First-principles data

Al$_{0.25}$Ga$_{0.75}$N coherently grown on (0001)-oriented GaN, Al atom (bonded to 3 N at 1.81 Å; 2.4 Å from the defect's centre; 6.0 Å into the Al0.25Ga0.75N from the interface at the N face (000-1) of GaN) at an N vacancy (charge +3; 6.1 Å into the Al0.25Ga0.75N from the interface at the Ga face (0001) of GaN) in a stack; HSE (remark: one small model of the interface; the alloy is an ordered stand-in); intrinsic-atomic-orbital (IAO) charge of Al (ground state): 1.12 e
diffusion of the pair of substitutional S and a vacancy on Si sites along the coincidence interface of tetragonal MoSi2(110) with Ru(0001), commensurate 7:19 supercell, rotated 4.2°, with Ru strained 1.6%/1.3%; GGA-PBEsol (remark: the same calculation in r2SCAN missed its lab check; an idealized interface); segregation energy from the same defect in bulk MoSi2 (negative if bound): -0.94 eV
zinc replacing one titanium atom 4.6 Å below the C54 TiSi$_2$(131) surface terminated by silicon and titanium, c > b > a cell setting; rev-vdW-DF2; height of Zn above the clean surface's top atoms: -4.56 Å; displacement of Zn from the lattice site: 0.05 Å; distance from Zn to the nearest Si: 2.60 Å; Bader charge of Zn: 0.17 e; largest displacement of a host atom: 0.23 Å
the aqueous cleavage of the Si-Si bond of SiF-Si at a corner of a ten-atom cage cut from silicon and capped with H, as on a (111) face (a cluster model of silicon) by OH⁻ with N(CH3)4⁺, 3 further explicit waters, etchant at 1 mol/L, its parts already together, associative path; LC-ωPBE-D3(BJ)/SMD//B3LYP-D4 (remark: this method missed its lab check; the change with temperature is unreliable); log10 of the Eyring rate per bond in s⁻¹ (80 °C, 1 mol/L of preassociated etchant): 4.5
bixbyite indium(III) oxide, point defect N$_{\mathrm{O}}$, charge +2, spin 1/2, about C1 symmetry, nucleus: In with 5 O at 2.14 to 2.19 Å and 1 N at 2.29 Å, 2.29 Å from the atom with the most spin; PBEsol on HSE06 geometries; quadrupole coupling eQVzz/h of ¹¹⁵In: 121 MHz; net spin on the atom (in its Voronoi cell): -0.001 electrons
beta-gallium(III) oxide, Ga-site vanadium, charge +1, spin 1/2, on the Ga site with 6 O at a mean 2.00 Å, about Cs symmetry, nucleus: Ga with 6 O at 1.93 to 2.08 Å, 3.07 Å from the atom with the most spin, mean of 2 alike; r2SCAN on HSE06 geometries (remark: the isotropic part lacks core polarization; in a test radical the isotropic part was over 25% off the all-electron value); isotropic ⁶⁹Ga hyperfine coupling a: 109 MHz; axial ⁶⁹Ga hyperfine coupling b (A∥ = a + 2b): 2.25 MHz
Ge(100)-(2×1), with one H on each dimer atom, after replacing 3.1 H per nm² by F, reaction H(surface) + 1/2 F2(g) → F(surface) + 1/2 H2(g), 1.28 nm² cell; HSE06//r2SCAN+rVV10 (remark: r2SCAN+rVV10 missed its lab check on metals); mean reaction energy (from zero up to this coverage): -3.08 eV
reactant complex of the gas-phase ligand exchange Ti(N(CH3)2)3Cp + Al(CH3)3 → Ti(N(CH3)2)2(CH3)Cp + Al(N(CH3)2)(CH3)2, singlet state; PBE0-D3(BJ)//ωB97X-D3(BJ) (remark: not checked against measurements); enthalpy at 298 K relative to the separated reactants: -85.2 kJ/mol
clean (001) surface of monoclinic ZrO$_2$, ordered monolayer of the thiol C4H10S (R-SH → RS* + H*, R = butyl, H* on a surface anion), molecules packed at 2.48 per nm², 2 to a cell; r2SCAN+rVV10 on rev-vdW-DF2 geometries (remark: this kind of calculation missed its lab check; such changes were mostly too negative; the surface may rebuild to a lower form); change in work function on coating (the step in the vacuum level, with no band bending): -0.71 eV
clean rutile TiO$_2$(110), Mo atom (in F4Mo; bonded to 4 F, and to 2 O of the surface) of reacted MoF6 (split into F4MoO (with O from the slab, on O and Ti) and 2 × F (on Ti)), adsorbate coverage of 0.87 per nm²; r2SCAN+rVV10 (remark: other products may be lower); shortest bond length Mo-F: 1.82 Å; longest bond length Mo-F: 2.26 Å; shortest bond length Mo-O (to the surface): 1.67 Å; longest bond length Mo-O (to the surface): 1.92 Å; height above the adsorbate-free surface's top heavy atom: 2.2 Å
amorphous InGaZnO4 with 6.9 OH per nm², reaction O-Hf(NEtMe)3* + H2O → O-Hf(NEtMe)2(OH)* + HNEtMe (co-reactant's ligand exchange; following O-H* + Hf(NEtMe)4 → O-Hf(NEtMe)3* + HNEtMe; the grafted Hf is bonded to two O of the surface), 1.16 nm² cell; rev-vdW-DF2//r2SCAN+rVV10 (remark: not checked against measurements; one patch of a glass that a learned potential made; the reference surface relaxed to a lower form); adsorption energy before reaction (negative if bound): -0.85 eV; reaction energy (from the separated reactants to the separated products): -0.30 eV; reaction energy (from the separated reactants to the separated products, at the best site found): -0.80 eV; reaction energy (from the separated reactants to the adsorbed products, before desorption): -1.16 eV; desorption energy of the gaseous product: 0.86 eV
ferroelectric orthorhombic hafnia, (N$_{\mathrm{O}}$–Ta$_{\mathrm{Hf}}$) defect complex, charge +1, spin 1/2, on the O site with 3 Hf at a mean 2.10 Å, about C1 symmetry, nucleus: Hf with 6 O at 2.03 to 2.24 Å and 1 N at 2.26 Å, 2.26 Å from the atom with the most spin; DD-PBE0 on HSE06 geometries (remark: hardly checked against measurements for such a metal; the electron may be partly the host's own; the isotropic part lacks core polarization); isotropic ¹⁷⁷Hf hyperfine coupling a: -17.1 MHz; axial ¹⁷⁷Hf hyperfine coupling b (A∥ = a + 2b): -0.37 MHz
GaN (wurtzite), Zn content 16.7% and Si content 16.7% of cation sites, ε = -2% (biaxial), (0001) film, Ga$_{32}$Zn$_8$Si$_8$N$_{48}$ SQS supercell, collective wurtzite-to-wurtzite inversion via the layered-hexagonal geometry; GGA-PBEsol (remark: the same calculation in r2SCAN+rVV10 missed its lab check; real films switch at far lower fields); intrinsic coercive field from the path's steepest slope (forward): 52.3 MV/cm; intrinsic coercive field from the path's steepest slope (backward): 54.1 MV/cm
α-cristobalite SiO$_2$(101) with a single-silanol density of 4.9 nm⁻², reaction Zn-O-H* + ZnEt2 → Zn-O-ZnEt* + C2H6 (next cycle's ligand exchange; following O-H* + ZnMe2 → O-ZnMe* + CH4 and then O-ZnMe* + H2O → O-Zn(OH)* + CH4; the grafted Zn is bonded to one O and one OH of the surface), 1.63 nm² supercell; transition-state theory on HSE06-D3(BJ)//r2SCAN+rVV10 with a ωB97M-V cluster correction (remark: r2SCAN+rVV10 missed its lab check on barriers; a barrierless path may exist; the reference surface relaxed to a lower form); log10 of the rate constant of crossing the barrier in s⁻¹ (from the adsorbed state, 300 °C): 2.2; log10 of the rate constant of crossing the barrier in s⁻¹ (from the adsorbed state, 400 °C): 3.8
non-crystalline ZrSiO$_4$, reaction Si-O + H2 → Si-H + H-O of one molecule with one Si-O bond, reaction at Si in 4-fold O coordination, cleaving a representative 1.65 Å bond to O that is linked to 1 Si and 2 Zr at 98° and 139° to the cleaved bond; r2SCAN+rVV10 (remark: this method missed its lab check on reaction energies; a learned potential made the glass; the search is unsure in glasses with a metal; the attacked bond doesn't fully break); free energy of reaction (each gas at 1 bar, 25 °C): 2.36 eV; free energy of reaction (each gas at 1 bar, 400 °C): 2.85 eV; free energy of reaction (each gas at 1 bar, 900 °C): 3.50 eV
first transition state for wet HF cleavage of the Si-O bond in Si(CH$_3$)(OH)$_2$-OSiH$_3$, a low-k organosilicate cluster model, in water, 2 further explicit waters, etchant at 1 mol/L, associative path; at this point: Si-F forms and 2 H transfers; ωB97M-V/SMD//B3LYP-D4; Si-O Wiberg bond order (bond to the leaving group): 0.56; intrinsic atomic orbital charge on the central Si: 1.81 e; intrinsic atomic orbital charge on the leaving O: -1.05 e; Si-F Wiberg bond order (forming bond): 0.36
Cd-doped γ-InSe (space group R3m), 2% Cd on the In sublattice, 3.4×10²⁰ cm⁻³, bulk, supercell with neutral dopants, site next to 3 Se and 1 In in the upper (+z) half-layer, fixed undoped r2SCAN+rVV10 lattice, Wyckoff site symmetry 3m, spin-orbit coupling omitted; TASK on r2SCAN+rVV10 geometries (remark: not checked against measurements; another form is close in energy, and other methods may prefer it); shift of the valence band edge on doping (aligned at the host's cores): 0.055 eV; spectral weight kept by the valence band edge: 96 %; share of the valence band edge on Cd: 1.5 %; shift of the conduction band edge on doping (aligned at the host's cores): 0.040 eV; spectral weight kept by the conduction band edge: 99 %; share of the conduction band edge on Cd: 0.4 %
silicon (100)-(2×1) with a single hydrogen on each dimer atom, etch step F2(g) → 2 F (together on a further Si), with the surface's Si-Si and Si-H parted, and Si-H formed (the first reaction of F2 near the Si-Si dimer bond of (*Si)2(*SiH)SiF), 1.18 nm² surface cell; r2SCAN+rVV10 (remark: this method missed its lab check on barriers; another bond may react more easily; the saddle may be that of another motion); activation barrier (from the adsorbed state): 0.02 eV; transition-state energy (relative to the separated reactants): -0.12 eV; overall barrier (largest rise from any state to a later one): 0.02 eV
monoclinic (P21/c) Hf0.5Zr0.5O2 with Sr on 3.12% of the cation sites and Ta on 6.25% of the cation sites, stress-free, one quasi-random Zr15Hf14Ta2SrO64 cell; GGA-PBEsol; mean static permittivity (at fixed strain): 20.2; lowest principal static permittivity (at fixed strain): 16.2; middle principal static permittivity (at fixed strain): 21.1; highest principal static permittivity (at fixed strain): 23.2
clean c-TaN(100) with a distorted structure, surface Ta atom (bonded to H and 5 N; 0.6 Å below the adsorbate-free surface's top heavy atom; one of 3 alike) beside intact adsorbed SiH3(NiPr2), adsorbate coverage of 0.65 per nm²; r2SCAN ΔSCF on r2SCAN+rVV10 geometries (remark: its lab check passed, but had no case like this; the thin slab distorts; the surface is metastable, as it has a lower form; the slab is probably too thin, so it may be 0.4 eV off; at best metastable, as a reacted form is lower); core-level Ta 4f7/2 binding-energy shift (relative to the substrate's own line): -0.28 eV; initial-state part of the Ta 4f7/2 shift (relative to the substrate's own line): -0.39 eV; final-state (screening) part of the Ta 4f7/2 shift (relative to the substrate's own line): 0.11 eV
CH$_3$OH(ads) → CH$_2$OH(ads) + H(ads) on Mo(321) at a CO precoverage of 9.0 nm⁻², surface cell area 1.11 nm²; harmonic transition-state theory on optB88-vdW//rev-vdW-DF2 (remark: the same calculation in rev-vdW-DF2 missed its lab check on clean surfaces' barriers; the layer has a lower arrangement that the search missed; the search may have missed a lower arrangement of the layer); log10 of the forward rate constant in s⁻¹ (200 °C): -2.1; log10 of the forward rate constant in s⁻¹ (300 °C): 0.4; log10 of the forward rate constant in s⁻¹ (400 °C): 2.1
amorphous Ga-Zn-O with Ga:Zn = 1:2, 10 non-hydroxyl O atoms (those within 4 Å of the defect) at interstitial H (charge -1; as a hydroxyl; nearest metals Zn at 2.4 Å, Zn at 2.4 Å, Zn at 2.7 Å, Zn at 2.9 Å and Ga at 3.3 Å); r²SCAN (remark: not checked against measurements; a learned potential made the glass; metals trap two of the electrons, and in HSE06 such forms are almost never as stable as charge +1; includes a lasting rearrangement of the glass; without the cell's charged background, about 0.2 eV higher per unit of positive charge); mean initial-state O 1s binding-energy shift (relative to the same atoms without the defect): -0.01 eV
bare AlN(10-10), ordered monolayer of the alcohol C10H5F17O (R-OH → RO* + H*, R = 1H,1H,2H,2H-perfluorodecyl, H* on a surface anion); optB88-vdW on rev-vdW-DF2 geometries (remark: this kind of calculation missed its lab check); packing density with the lowest energy per molecule (out of 2.16, 2.59 and 3.24): 2.16 molecules/nm²
clean GaN(10-10), reaction NH3(g) → NH2* + H* (dissociative adsorption; NH2 goes to the B atom and H to the N atom) at two bonded surface atoms (bare B and bare N), 1.32 nm² cell; transition-state theory on RPBE//r2SCAN+rVV10 (remark: r2SCAN+rVV10 missed its lab check on barriers; a higher saddle may lie on the way); log10 of the rate of crossing the barrier in s⁻¹ (from the gas at 1 Torr, per free site, 700 °C): -1.1; log10 of the rate of crossing the barrier in s⁻¹ (from the gas at 1 Torr, per free site, 900 °C): -0.4; log10 of the rate of crossing the barrier in s⁻¹ (from the gas at 1 Torr, per free site, 1100 °C): 0.1